First-principles data

formula & case & theory & remark & net Bader charge of the silicon atom under attack [e] & net Bader charge on the departing O [e] & partial charge (Bader) on the attacking H of the molecule [e] & Bader charge on the transferred H atom [e] \\
\hline
a-SiO$_{2}$ (1 OH per 6 Si, Si$_{36}$O$_{75}$H$_{6}$ supercell) & reaction Si-O + H2 → Si-H + H-O of one molecule with one Si-O bond, at one 1.61 Å bond picked as typical, with the attacked Si bonded to 4 O, and the leaving O to 2 Si at an angle of 157° to the bond, at the transition state & r²SCAN+rVV10 & the glass is a bond-switching model & 3.21 & -1.52 & -0.59 & 0.55 \\